Simulation summary

At the rev-vdW-DF2 level, the band of the bend of NH bonded to three Ga (2 modes per cell) at the reacting site after the step N-H* + HfCl4 → N-HfCl3* + HCl on (10-10) surface of GaN with one NH₂ group bonded to each outermost gallium and one hydrogen atom to each outermost nitrogen (1.0 nm² cell) (remark: not checked against measurements; the product may have lower forms) shows an infrared intensity (per cell, field normal to the surface) of 7.9 km/mol.